Pd₂SeTe₃ [P2₁] by HSE → calculated energy band gap 0.00 eV
SrCa2Mg2Ga2 [R-3m], (11-20) surface, 9.7 Å film by GGA-PBEsol → calculated energy band gap 0.00 eV
BaNbRhAs₂ [I4̄m2] by WC (remark: doubtful: it includes the strain energy of another functional's geometry) → formation energy per atom -0.83 eV/atom
Zr₂BN [Cmcm], (100) slab, d_slab = 8.3 Å by vdW-DF → density of electronic states g(E) within roughly 0.2 eV on either side of the Fermi level 0.517 states/eV per atom